Computed values

* Na2MoCl2F4 (space group C2/m): DFT (PBEsol) (remark: doubtful: the cell and its end members may not have kept one structure) Na2MoF6–Na2MoCl6 mixing energy (P-31m endmembers as reference) -36.59 meV per atom
* Na2MoCl4F2 (space group C2/m): DFT-LDA (remark: doubtful: it includes the strain energy of another functional's geometry) Na2MoF6–Na2MoCl6 mixing energy (P-31m endmembers as reference) -2.842 meV per atom